Calculated properties

crystal & symmetry & method & result \\
\hline
BaFe2Si2 & I4/mmm & r2SCAN meta-GGA & mean Ba Bader volume 26.5 Å^3; mean Fe Bader volume 15.0 Å^3; mean Si Bader volume 22.5 Å^3 \\
Heusler LuAu₂In & - & r2SCAN meta-GGA & mean Lu Bader volume 14.0 Å^3; mean Au Bader volume 24.2 Å^3; mean In Bader volume 18.4 Å^3 \\
monoclinic CaAg₂Au₈ & C2/m & r2SCAN meta-GGA & mean Ca Bader volume 11.4 Å^3; mean Ag Bader volume 15.7 Å^3; mean Au Bader volume 19.6 Å^3 \\
ScTi2 & Cmcm & r2SCAN meta-GGA & mean Sc Bader volume 13.9 Å^3; mean Ti Bader volume 22.6 Å^3 \\
tetragonal K₃AmF₈ & I4/mmm & r2SCAN meta-GGA & mean K Bader volume 18.7 Å^3; mean Am Bader volume 13.8 Å^3; mean F Bader volume 15.4 Å^3 \\
orthorhombic NdEuCuS₃ & Pnma & r2SCAN meta-GGA & mean Nd Bader volume 18.8 Å^3; mean Eu Bader volume 19.2 Å^3; mean Cu Bader volume 13.0 Å^3; mean S Bader volume 25.5 Å^3 \\
monoclinic TlCuOsCl₆ & C2 & r2SCAN+rVV10 & mean Tl Bader volume 32.6 Å^3; mean Cu Bader volume 11.3 Å^3; mean Os Bader volume 14.2 Å^3; mean Cl Bader volume 28.0 Å^3 \\
cubic Mn₂MoAl & Fm3̄m & r2SCAN meta-GGA & mean Mn Bader volume 13.8 Å^3; mean Mo Bader volume 18.4 Å^3; mean Al Bader volume 11.9 Å^3 \\
MgNi(TeO3)2 & C2/c & r2SCAN+U & mean Mg Bader volume 4.4 Å^3; mean Ni Bader volume 9.0 Å^3; mean Te Bader volume 16.7 Å^3; mean O Bader volume 12.9 Å^3 \\
Ti3O5 & P1 & r2SCAN+U & mean Ti Bader volume 7.9 Å^3; mean O Bader volume 14.2 Å^3 \\
monoclinic Fe₂VTe₃ & P2₁/m & r2SCAN+rVV10 & mean Fe Bader volume 13.4 Å^3; mean V Bader volume 11.8 Å^3; mean Te Bader volume 35.8 Å^3 \\
trigonal LiInNpCl₆ & P3̄1c & r2SCAN+U & mean Li Bader volume 3.8 Å^3; mean In Bader volume 32.5 Å^3; mean Np Bader volume 18.5 Å^3; mean Cl Bader volume 34.4 Å^3 \\
tetragonal Ti₃ZnIn₂ & P4/mmm & r2SCAN meta-GGA & mean Ti Bader volume 13.3 Å^3; mean Zn Bader volume 19.6 Å^3; mean In Bader volume 23.9 Å^3 \\
monoclinic C₁₆H₁₂CoN₂O₆ & P2₁/c & r2SCAN+rVV10 & mean N Bader volume 21.6 Å^3; mean H Bader volume 4.7 Å^3; mean Co Bader volume 9.1 Å^3; mean C Bader volume 9.6 Å^3; mean O Bader volume 15.0 Å^3 \\
trigonal SbTeAt & P3m1 & r2SCAN+rVV10 & mean Sb Bader volume 26.0 Å^3; mean Te Bader volume 40.7 Å^3; mean At Bader volume 45.5 Å^3 \\
monoclinic Ba₂PuO₅ & C2/c & r2SCAN+U & mean Ba Bader volume 24.9 Å^3; mean Pu Bader volume 14.3 Å^3; mean O Bader volume 15.9 Å^3 \\
orthorhombic Mg₂NiCuGa₄ & Amm2 & r2SCAN meta-GGA & mean Mg Bader volume 6.2 Å^3; mean Ni Bader volume 17.6 Å^3; mean Cu Bader volume 17.9 Å^3; mean Ga Bader volume 19.1 Å^3 \\
rhombohedral Ni₃Zn₂Al₂ & R3̄m & r2SCAN meta-GGA & mean Ni Bader volume 16.3 Å^3; mean Zn Bader volume 13.9 Å^3; mean Al Bader volume 6.4 Å^3 \\
hexagonal Sr₃Al₄Sn₂ & P6̄2m & r2SCAN meta-GGA & mean Sr Bader volume 20.0 Å^3; mean Al Bader volume 24.8 Å^3; mean Sn Bader volume 40.0 Å^3 \\
rhombohedral Ba₂PdCu & R3m & r2SCAN+rVV10 & mean Ba Bader volume 46.7 Å^3; mean Pd Bader volume 29.3 Å^3; mean Cu Bader volume 21.9 Å^3 \\
monoclinic NiPtGe₂ & P2₁/m & r2SCAN meta-GGA & mean Ni Bader volume 12.0 Å^3; mean Pt Bader volume 19.1 Å^3; mean Ge Bader volume 14.3 Å^3 \\
PtC4N2H16Cl6 & Immm & r2SCAN+rVV10 & mean N Bader volume 10.1 Å^3; mean H Bader volume 5.6 Å^3; mean Pt Bader volume 14.2 Å^3; mean C Bader volume 9.8 Å^3; mean Cl Bader volume 29.6 Å^3 \\
Y2CuSi & P21/m & r2SCAN meta-GGA & mean Y Bader volume 17.6 Å^3; mean Cu Bader volume 23.6 Å^3; mean Si Bader volume 29.4 Å^3 \\
rhombohedral CoC₃₄O₄ & R3̄m & r2SCAN+rVV10 & mean Co Bader volume 10.8 Å^3; mean C Bader volume 10.0 Å^3; mean O Bader volume 19.7 Å^3 \\
tetragonal La₂Co₃CuGe₄ & P4̄m2 & r2SCAN meta-GGA & mean La Bader volume 21.1 Å^3; mean Co Bader volume 14.2 Å^3; mean Cu Bader volume 14.3 Å^3; mean Ge Bader volume 19.2 Å^3 \\
Li4YOsO6 & C2 & r2SCAN meta-GGA & mean Li Bader volume 3.2 Å^3; mean Y Bader volume 11.9 Å^3; mean Os Bader volume 10.8 Å^3; mean O Bader volume 14.7 Å^3 \\
trigonal Cs₃AcV₂S₈ & P3̄m1 & r2SCAN+rVV10 & mean Cs Bader volume 39.3 Å^3; mean Ac Bader volume 24.4 Å^3; mean V Bader volume 9.8 Å^3; mean S Bader volume 36.8 Å^3 \\
tetragonal SrRhPdSi₂ & I4̄m2 & r2SCAN meta-GGA & mean Sr Bader volume 17.0 Å^3; mean Rh Bader volume 20.3 Å^3; mean Pd Bader volume 19.7 Å^3; mean Si Bader volume 16.7 Å^3 \\
monoclinic ZrSnGe₂O₇ & C2 & r2SCAN meta-GGA & mean Zr Bader volume 10.5 Å^3; mean Sn Bader volume 19.6 Å^3; mean Ge Bader volume 7.7 Å^3; mean O Bader volume 15.0 Å^3 \\
monoclinic Ag₂Au₃S₃ & C2 & r2SCAN+rVV10 & mean Ag Bader volume 18.8 Å^3; mean Au Bader volume 24.9 Å^3; mean S Bader volume 21.0 Å^3 \\
tetragonal Pu₅Os₃ & I4/mcm & r2SCAN meta-GGA & mean Pu Bader volume 20.4 Å^3; mean Os Bader volume 24.4 Å^3 \\
monoclinic Tl₅ScSe₄ & C2/m & r2SCAN+rVV10 & mean Tl Bader volume 31.2 Å^3; mean Sc Bader volume 11.2 Å^3; mean Se Bader volume 31.3 Å^3 \\